Calculated properties

We ran DFT-PBE on La₂MnCoSi₂ [No. 115] (biaxially strained by +2% in the (001) plane, cell otherwise fixed) and found that its net magnetization is 0.12 Bohr magnetons per atom.
When AuCuSn₂ [No. 12] ([001] axis strained by -3%, remaining dimensions unchanged) is calculated with DFT-PBE, the D(E) averaged from about 0.4 eV below to about 0.4 eV above E_F is 0.364 states/eV per atom and the σ (uniaxial, tension positive) is -4.919 GPa.
We ran PET-OMat-S (machine-learned potential) on TiNbCu₃ [No. 107] (strained +0.75% in shear between [110] and [001]) and found that its strain energy per atom is 0.183 meV per atom and its stress in shear is 0.552 GPa.
We ran GW (G0W0 from PBE) on rhombohedral BaTiO₃ and found that its calculated E_g is 3.80 eV. As measured, BaTiO3 (tetragonal, P4mm) has a band gap of 3.3 eV.
When ordered Hg₀.₅Zn₀.₅Se₀.₅Te₀.₅ [No. 160] ([112̄0] axis strained by +2%, remaining dimensions unchanged) is calculated with Stillinger-Weber (force field) (remark: without LO-TO splitting), the highest-frequency Γ mode without LO–TO splitting is 286 cm-1.
We ran PBE+D3(BJ) on InBi₃Te₃ [No. 160] ((0001) biaxial strain, ε = +3%) and found that its unit cell dimension a is 4.440 angstrom, its unit-cell parameter c is 40.30 angstrom, its density ρ is 8.144 g cm⁻³, its average distance from each atom to its closest neighbor is 3.092 angstrom, its shortest In–neighbor distance in the first coordination shell is 2.969 angstrom and its maximum first-shell bond length around indium is 3.289 angstrom.
We ran WC on KYS2 [R-3m] (+1.5% biaxial strain in the (0001) plane) and found that its calculated direct gap E_g,dir is 3.072 eV.
We ran DFT-PBEsol on AgIn2 [I4/mmm] and found that its ΔH_f is 0.01 eV per atom.
We ran DFT-HSE06 on chalcopyrite CuGaSe₂ (pressure: 6 GPa) and found that its calculated direct gap E_g,dir is 1.633 eV. As measured, CuGaSe2 (chalcopyrite, I-42d) at ambient pressure has a band gap of 1.68 eV (300 K).
We ran DFT (LDA) on PdNi₃SiGe₃ [No. 6] ([100] axis strained uniaxially by +1.2%) and found that its unit cell dimension a is 5.394 angstrom, its b is 3.393 angstrom, its unit-cell parameter c is 5.794 angstrom, its density ρ is 8.277 g cm⁻³, its average distance from each atom to its closest neighbor is 2.331 angstrom and its shortest Ni–neighbor distance in the first coordination shell is 2.273 angstrom.
When Pb₂SbVO₆ [No. 38] ([010] axis strained uniaxially by +2%) is calculated with MACE-MPA-0 (machine-learned potential), the average volume per atom is 13.7 Å3/atom.
When Ga₂AlP₃ [No. 44] (lattice fixed to that of Ga₂AlAs₃) is calculated with DFT (LDA), the calculated direct gap E_g,dir is 0.839 eV.